Simulation summary

| Compound | Case | Method | Remark | Stable charge q between the valence and conduction band edges of a-InGaZnO4 [e] |
|---|---|---|---|---|
| C on O's site with added F near the interface of amorphous SiO2 on amorphous InGaZnO4 (model 2) | 6.6 Å into the amorphous InGaZnO4 from interface 1 | DFT (r2SCAN) | one site in one model; shallow levels aren't counted; includes a wider rearrangement of the stack | 3 |